Task: estimate the r²SCAN+rVV10 on rev-vdW-DF2 geometries result for an ordered monolayer of the sulfonic acid C4H10O3S (R-SO3H → RSO3* + H*, R = butyl, H* on a surface anion) on TiO2(101) (anatase, clean surface) (packing density 3.45 molecules/nm², 2 per supercell) (remark: not checked against measurements).
Answer: ΔE_rxn per molecule (vs uncoated surface + gas, negative if favourable) -2.24 eV

Q: What does r²SCAN+rVV10 on rev-vdW-DF2 geometries give for an ordered monolayer of the phosphonic acid C2H7O3P (R-PO(OH)2 → RPO3H* + ½ H2, R = ethyl) on unfunctionalized TiN(100) (packing density 3.2 molecules/nm², 2 per supercell) (remark: not checked against measurements)?
A: The ΔE_rxn per molecule (vs uncoated surface + gas, negative if favourable) is -3.56 eV and the φ (uncoated substrate) is 2.79 eV.